At the optPBE-vdW level, monoclinic LuHfTi₂N₄ in P2/m, monoclinic (remark: doubtful: it includes the strain energy of another functional's geometry) shows a heat of formation of -1.84 eV atom⁻¹. According to r2SCAN, orthorhombic Zr₂PdSi₂ in Immm, orthorhombic ([010] axis strained uniaxially by +3%) has an a of 3.768 Å, a b lattice parameter of 5.569 Å, a unit cell dimension c of 8.209 Å, a density of 6.652 g/cm3, an avg. NN distance rNN of 2.573 Å and a shortest center-to-vertex distance in the Pd coordination polyhedron of 2.460 Å. At the r2SCAN level, monoclinic InAl₂As₂Sb in Cm, monoclinic shows a mean bond length between the As site and its 4 nearest neighbours of 2.542 Å. According to LDA, tetragonal WCo₂Ni in P4/mmm, tetragonal has a computed E_gap of 0.00 eV. According to GFN1-xTB (tight binding), tetragonal TaSi₅C₆ in P-4m2, tetragonal has an average DOS within approximately ±0.4 eV of the Fermi level of 0.208 states/eV per atom, a Hill-averaged shear modulus GH of 101.9 GPa, a Young's modulus (Voigt–Reuss–Hill average) of 258.7 GPa, a stiffness matrix element C11 of 346.7 GPa, a stiffness matrix element C12 of 71.99 GPa and a stiffness matrix element C13 of 133.6 GPa. At the optB88-vdW level, orthorhombic Ni₆Pd₂Sn₃Sb in Pmm2, orthorhombic ([001] axis strained uniaxially by +1%) shows an average DOS within approximately ±0.4 eV of the Fermi level of 0.662 states/eV per atom. At the PBEsol level, cubic VPtPdCu in F-43m, cubic shows a softest optical mode frequency at q = 0 (negative if unstable) of 110.7 1/cm. At the HSE06 level, orthorhombic ordered HgS₀.₅Te₀.₅ in Pmc2₁, orthorhombic shows a cell volume per atom of 30.5 Å3/atom. At the r²SCAN+D3(BJ) level, trigonal LaSiTe₃ in P-31m, trigonal shows a cell volume per atom of 36.5 Å3/atom. According to HSE06+D3, rhombohedral LaClAt₂ in R3m, rhombohedral has a computed Eg (direct) of 2.993 eV, a Hill-averaged shear modulus GH of 5.74 GPa, a Young's modulus (Voigt–Reuss–Hill average) of 15.24 GPa, a stiffness matrix element C11 of 45.57 GPa, a stiffness matrix element C12 of 32.97 GPa and a stiffness matrix element C13 of 3.91 GPa. At the SOGGA11 level, quaternary Heusler MnRhCoSn shows an average DOS within approximately ±0.2 eV of the Fermi level of 0.321 states/eV per atom, a Fermi-surface average of vF of 5.655 10⁵ m/s, an electron spin polarization in an energy window around EF of 77.46 % and a largest atomic spin magnetic moment of 3.497 Bohr magnetons. According to OFR2, tetragonal CoNi₅Ir in I4mm, tetragonal has an average DOS within approximately ±0.2 eV of the Fermi level of 1.430 states/eV per atom, an electron spin polarization in an energy window around EF of -54.01 % and a largest atomic spin magnetic moment of 1.816 Bohr magnetons. According to HSE06, SrMg6Zn4 in P-6m2 has an average DOS within approximately ±0.4 eV of the Fermi level of 0.335 states/eV per atom. At the SCAN level, cubic MgSrCaFeO₆ in F-43m, cubic shows an average DOS within approximately ±0.2 eV of the Fermi level of 0.306 states/eV per atom, an electron spin polarization in an energy window around EF of -99.93 % and a largest atomic spin magnetic moment of 2.342 Bohr magnetons. At the MACE-MPA-0 (machine-learned potential) level, cubic HgCu₇ in Fm-3m, cubic shows a B0 of 119 GPa. According to MACE-MPA-0 (machine-learned potential), Sr2Rh4NiP3 in P-4m2 (remark: without LO-TO splitting) has a highest optical phonon frequency at Γ of 324 1/cm. According to EAM (force field), Ni3Co in P63/mmc (+1.2% biaxial strain in the (0001) plane) has a cell volume per atom of 11.2 Å3/atom. According to PBEsol, tetragonal InAgSe₂ in P-42₁m, tetragonal has a softest optical mode frequency at q = 0 (negative if unstable) of 17.66 1/cm. At the PBEsol level, CsCl-type PdAl shows an average DOS within approximately ±0.2 eV of the Fermi level of 0.317 states/eV per atom and a Fermi-surface average of vF of 10.43 10⁵ m/s. According to PBEsol, tetragonal BaCrO₄ in I4₁/a, tetragonal ([100] axis strained uniaxially by -1.5%) has an E_strained − E_unstrained of 0.375 meV/atom and a stress along the uniaxial loading direction (positive for tension) of -0.401 GPa. According to SCAN, orthorhombic Sn₃S in Pmm2, orthorhombic (+2% (001) biaxial strain) (remark: doubtful: the k-mesh, or the interpolation on it, may be too coarse) has an average DOS within approximately ±0.2 eV of the Fermi level of 0.370 states/eV per atom and a Fermi-surface average of vF of 8.029 10⁵ m/s. According to r²SCAN+rVV10, hexagonal N in P6₃/mmc, hexagonal (P = 1.5 GPa) (remark: doubtful) has a directional harmonic mean hole mass ⟨1/mh*⟩⁻¹ of 2.626 m_e. According to M05-2X, trigonal Sb₂Te₃ in P-3m1, trigonal (under uniaxial strain of +3% in the [1-100] direction, other dimensions fixed) has a computed E_gap of 2.47 eV. In the lab, unstrained Sb2Te3 (phase not stated) shows a band gap of 0.3 eV (thermal gap, slowly crystallized samples; zero gap also reported). At the PET-OMat-S (machine-learned potential) level, cubic NiAl₂ in Fm-3m, cubic (lattice fixed to that of NiSi₂) shows a speed of sound (longitudinal, polycrystalline) of 7.336 km s⁻¹, a polycrystalline shear wave velocity of 2.857 km s⁻¹ and a θD^el of 406.7 K.